* single Ta adatom at an A step (with a square microfacet) of Os(0001): GGA-PBEsol (remark: the same calculation in r2SCAN+rVV10 missed its lab check on barriers) hopping activation energy on the upper side of the step, on the terrace 0.594 eV, activation energy for adatom hopping along the foot of the step 1.222 eV, step-descent barrier by hopping, from the upper step edge 1.270 eV, ESB for a descending hop (descent transition state relative to terrace transition state) 0.820 eV, step-edge exchange barrier for downward transport, referenced to the adatom at the upper edge 0.934 eV, Ehrlich–Schwöbel barrier via atomic exchange (saddle-point energy at the step minus that on the terrace) 0.484 eV
* one Mo adatom at the triangular-microfaceted B step of the Co(0001) surface: r2SCAN+rVV10 (remark: this method missed its lab check on barriers) hopping activation energy on the upper side of the step, on the terrace 0.238 eV, activation energy for adatom hopping along the foot of the step 0.204 eV, step-descent barrier by hopping, from the upper step edge 0.547 eV, ESB for a descending hop (descent transition state relative to terrace transition state) 0.444 eV, step-edge exchange barrier for downward transport, referenced to the adatom at the upper edge 0.097 eV, Ehrlich–Schwöbel barrier via atomic exchange (saddle-point energy at the step minus that on the terrace) -0.006 eV
* a single Ta adatom at an A step (with a square microfacet) of Ir(111): GGA-PBEsol (remark: the same calculation in r2SCAN+rVV10 missed its lab check on barriers) hopping activation energy on the upper side of the step, on the terrace 0.582 eV, activation energy for adatom hopping along the foot of the step 1.014 eV, step-descent barrier by hopping, from the upper step edge 1.298 eV, ESB for a descending hop (descent transition state relative to terrace transition state) 0.693 eV, step-edge exchange barrier for downward transport, referenced to the adatom at the upper edge 0.704 eV, Ehrlich–Schwöbel barrier via atomic exchange (saddle-point energy at the step minus that on the terrace) 0.098 eV
* single Fe adatom at an A step (with a square microfacet) of Re(0001): GGA-PBEsol (remark: the same calculation in r2SCAN+rVV10 missed its lab check on barriers) hopping activation energy on the upper side of the step, on the terrace 0.335 eV, activation energy for adatom hopping along the foot of the step 0.843 eV, step-edge exchange barrier for downward transport, referenced to the adatom at the upper edge 0.695 eV, Ehrlich–Schwöbel barrier via atomic exchange (saddle-point energy at the step minus that on the terrace) 0.469 eV
* single Hf adatom at an A step (with a square microfacet) of Rh(111): r2SCAN+rVV10 (remark: this method missed its lab check on barriers; the slab's magnetism may be an artefact) hopping activation energy on the upper side of the step, on the terrace 0.309 eV, activation energy for adatom hopping along the foot of the step 0.446 eV, step-descent barrier by hopping, from the upper step edge 0.978 eV, ESB for a descending hop (descent transition state relative to terrace transition state) 1.023 eV, step-edge exchange barrier for downward transport, referenced to the adatom at the upper edge 0.339 eV, Ehrlich–Schwöbel barrier via atomic exchange (saddle-point energy at the step minus that on the terrace) 0.384 eV